| compound | space group | theory | remark | energy of mixing ΔE_mix (reference states: Ca3SnO and Ca3GeO, both in space group Pm-3m) [meV/atom] |
|---|---|---|---|---|
| Ca9SnGe2O3 | P-3m1 | revTPSS | doubtful: it includes the strain energy of another functional's geometry | 2.872 |